First-principles data

1. atomic N adsorbed on Si(111), with one Cl on each top Si atom, coverage 0.87 per nm²: RPBE-D3//r2SCAN+rVV10 (remark: not checked against measurements; a bond of the surface opens) adsorption energy (negative if bound) -3.83 eV, adsorption energy (against half a free N2 molecule) 1.23 eV
2. the gas-phase reaction Al(iBu)3 + NH3 → Al(iBu)2(NH2) + isobutane: ωB97M-V//PBE0-D3(BJ) (remark: not checked against measurements; the barrier from the reactants' complex may be much higher) activation enthalpy at 298 K (one step, from separated reactants) 20.2 kJ/mol, Gibbs energy of activation at 298 K and 1 bar (one step, from separated reactants) 65 kJ/mol, Gibbs energy of activation at 500 K and 1 bar (one step, from separated reactants) 95 kJ/mol, Gibbs energy of activation at 700 K and 1 bar (one step, from separated reactants) 124 kJ/mol
3. intermediate of the gas-phase ligand exchange ScCp2Cl + AlH3 → ScHCp2 + AlH2Cl, singlet, with both the reactant and the product bonds: PW6B95-D3(BJ)//ωB97X-D3(BJ) (remark: not checked against measurements) enthalpy at 298 K relative to the separated reactants -164.1 kJ/mol
4. gaseous RuI2(CO)3, name: tricarbonyldiiodoruthenium: ωB97M-V//ωB97X-D3(BJ) (remark: not checked against measurements) adiabatic ionization energy (the cation is rearranged) 8.25 eV, adiabatic electron affinity 2.89 eV